{"formula": "F-modified MgO(100) (O → 2 F, 5.7 per nm²), initially bare", "case": "recoil ejection of F from the surface, outermost surface F, 3-fold coordinated to Mg, one run after a 10.26 eV kick straight out along the normal, lateral cell area 1.41 nm², 0 K", "xc": "r2SCAN molecular dynamics", "remark": "the fragment may still share charge with the slab where its flight was stopped", "magnetisation integrated within the F's atomic spheres at t = 5.31 fs [Bohr magnetons]": 0.00, "magnetisation integrated within the F's atomic spheres at t = 10.78 fs [Bohr magnetons]": 0.00, "magnetisation integrated within the F's atomic spheres at t = 15.6 fs [Bohr magnetons]": 0.00, "magnetisation integrated within the F's atomic spheres at t = 21.82 fs [Bohr magnetons]": 0.00, "magnetisation integrated within the F's atomic spheres at t = 28.63 fs [Bohr magnetons]": 0.00, "magnetisation integrated within the F's atomic spheres at t = 34.81 fs [Bohr magnetons]": 0.00}